First-principles data

reaction MnO2Cl(g) + e⁻ → MnO2⁻(g) + Cl(g)
functional: B2GP-PLYP-D3(BJ)//ωB97X-D3(BJ)
remark: not checked against measurements; a ground state's spin is unsure; spin-contaminated
thermochemical threshold Eth(0 K): 1.22 eV

electron-impact ion-pair formation from gas-phase TeCl(SH) giving Te(SH)⁺ and Cl⁻
functional: CCSD(T)//ωB97X-D3(BJ)
remark: not checked against measurements; a ground state's spin is unsure
thermochemical threshold Eth(0 K): 7.54 eV

electron-induced ion-pair dissociation of gaseous Rh(CO)(NO) into CO⁺ and Rh(NO)⁻
functional: B2GP-PLYP-D3(BJ)//ωB97X-D3(BJ)
remark: not checked against measurements; spin-contaminated
thermochemical threshold Eth(0 K): 15.44 eV

the gas-phase dissociative ionization e⁻ + Ta(NtBu)(NH2) → Ta(NtBu) + NH2⁺ + 2 e⁻
functional: ωB97M-V//ωB97X-D3(BJ)
remark: not checked against measurements
thermochemical threshold Eth(0 K): 15.18 eV

the gas-phase dissociative electron attachment e⁻ + MoCl3(NMe2) → MoCl2(NMe2)⁻ + Cl
functional: PBE0-D3(BJ)//ωB97X-D3(BJ)
remark: not checked against measurements
thermochemical threshold Eth(0 K): 2.16 eV

gas-phase HfF⁺ production via e⁻ + HfF(NH2) → HfF⁺ + NH2 + 2e⁻
functional: ωB97M-V//ωB97X-D3(BJ)
remark: not checked against measurements; the spin-orbit correction may lower a closed shell slightly too much; spin-contaminated
thermochemical threshold Eth(0 K): 11.53 eV

gas-phase ion-pair formation e⁻ + TaF5(NMe3) → TaF5⁻ + NMe3⁺ + e⁻
functional: ωB97M-V//ωB97X-D3(BJ)
remark: not checked against measurements
thermochemical threshold Eth(0 K): 8.00 eV

gas-phase DEA channel AgCl(N2) + e⁻ → AgCl⁻ + N2
functional: B2GP-PLYP-D3(BJ)//ωB97X-D3(BJ)
remark: not checked against measurements
thermochemical threshold Eth(0 K): -0.96 eV